- marcasite-type RuP2 (Pnnm), (100) surface, 12.8 Å film: r2SCAN meta-GGA (remark: doubtful: it includes the strain energy of another functional's geometry) surface energy σ 2.6 J/m²
- CdMg$_4$SeTe$_4$ (No. 166): optB86b-vdW D(E) averaged from about 0.4 eV below to about 0.4 eV above E$_F$ 0.140 states/eV per atom